Computed values

## SnTe4Zr (Cmc21, orthorhombic)
r2SCAN+rVV10 shifted to the HSE06 gap results
n (E ∥ a, λ = 589 nm): 4.16
refractive index for 589 nm light polarised parallel to the b-axis: 3.84
refractive index along the c axis at 589 nm: 4.70

## Pb2InNpCl8 (P2/m)
r2SCAN+rVV10 shifted to the HSE06 gap results
refractive index at 589 nm at 9° to the c axis: 1.94
refractive index for 589 nm light polarised parallel to the b-axis: 2.01
refractive index (589 nm, nearly ⊥ bc plane): 2.02